Simulation summary

We ran LDA on Rb2GeSb2 in #72 and found that its ΔEf is -0.3 eV/atom. We ran PBEsol on BaCd2 in #191 and found that its DOS near EF (about ±0.2 eV) is 0.770 states/eV per atom and its mean Fermi speed is 4.551 10⁵ m/s. When NbPd2Al in #194 is calculated with r2SCAN, the DOS near EF (about ±0.2 eV) is 0.652 states/eV per atom. When RuCo2Pt5Ni2 in #10 is calculated with r2SCAN (remark: doubtful), the ΔEf is -0.1 eV/atom.